Computed values

LDA predicts that As1 Bi1 Cd2 S6 (P-31c, #163) (remark: doubtful: it includes the strain energy of another functional's geometry) has an energy relative to the P-31m order with 67% unlike pairs of -2.424 meV/atom.